Simulation summary

Calculations on scheelite-type lanthanum orthoarsenate with hybrid DFT (HSE06) yield a computed least direct gap of 6.28 eV. Calculations on PdRaH2 [#152] with DFT (r2SCAN) yield a computed least direct gap of 0.90 eV. With hybrid DFT (HSE06), we obtain for Rb2(NO2)(OH)·H2O [Pm] a computed least direct gap of 4.35 eV. With hybrid DFT (HSE06), we obtain for TaNa2SbO6 [#14] a computed least direct gap of 3.77 eV.